- ordered CdSe₀.₇₅Te₀.₂₅ (space group Pmm2, No. 25): GGA-PBE volume 31.3 Å³ per atom
- In₂Al₅GaAs₈ (space group Imm2, No. 44): GGA-PBEsol volume 24.2 Å³ per atom
- Sc2In2AlGaN6 (space group Cm): GGA-PBEsol volume 11.1 Å³ per atom
- In3Al2PAs4 (space group Cm): GGA-PBE volume 26.3 Å³ per atom
- Nb₅VAs₂ (space group P-4m2, No. 115): GGA-PBEsol volume 15.9 Å³ per atom
- Pd₃Sb₂Se₂ (space group C2/m, No. 12): PET-OMAD-S (machine-learned potential) volume 20.1 Å³ per atom
- ordered PbSe₀.₆Te₀.₄ (space group C2/m, No. 12): GGA-PBE volume 32.0 Å³ per atom
- Hf2Zr2TiWN6 (space group C2): SevenNet-0 (machine-learned potential) volume 11.3 Å³ per atom